Calculated properties

Formula  Symmetry  Functional  Remark  Enthalpy of formation [eV atom⁻¹]  measured
Ca4Cu3NiSi8  C2/m  PBEsol  -  -0.40  -
ZrTi2Pd4Sb4  I-42m  PBEsol  -  -0.65  -
Nb3B2  P4/mbm  mBEEF  -  -0.64  -
PdAu3In2  C2/m  LDA  doubtful: it includes the strain energy of another functional's geometry  -0.19  -
ScHfRuCo  F-43m  PBEsol  -  -0.55  -
ZrNb2C3  Immm  optB88-vdW  doubtful: it includes the strain energy of another functional's geometry  -0.80  -
LaRhAsO  P4/nmm  PBEsol  -  -2.01  -
Zr2TaSe5Te  Cm  r²SCAN+rVV10  -  -1.23  -
Hf2Au8Zn  Immm  r²SCAN+SOC  doubtful: it includes the strain energy of another functional's geometry  -0.39  -
beta-tellurium trioxide  -  PBEsol  -  -0.88  formation enthalpy = -352 kJ/mol
BaAg2GaSn  P4/nmm  PBEsol  -  -0.37  -
Y2Ga6As7N  Amm2  r2SCAN  -  -0.49  -
LiCdHgGaTe4  I-4  WC  doubtful: it includes the strain energy of another functional's geometry  -0.40  -
HfZr3O8  Pm  PBEsol  -  -3.52  -
NbW2Se6  Cm  vdW-DF2  doubtful: it includes the strain energy of another functional's geometry  -0.39  -
MgPb3S4  R-3m  PBEsol  -  -0.75  -